Calculated properties

Formula	Space group	Method	Result
Al2PtRh	P4/mmm, #123	PBEsol	Debye temperature from elastic constants 401.8 K
Zr6LuSc	P-6m2, #187	PBEsol	volume 23 A^3/atom
CuBiO2	R-3m, #166	GAM	E_form -0.8 eV atom⁻¹
SnAlCuSe4	Imma, #74	PBEsol	E_form -0.5 eV atom⁻¹